Calculated properties

InCs$_3$F$_4$ (No. 160) by DFT-PBEsol -> volume 25.8 Å³/atom
W$_6$Mo (No. 12) by MACE-MPA-0 (machine-learned potential) -> volume 16.0 Å³/atom
Pb$_5$SrSe$_6$ (No. 12) by DFT-HSE06 -> volume 29.7 Å³/atom
Al$_2$Co$_2$Ir$_2$CuHf (No. 115), biaxially strained by -3% in the (001) plane by PET-OMAD-S (machine-learned potential) -> volume 13.1 Å³/atom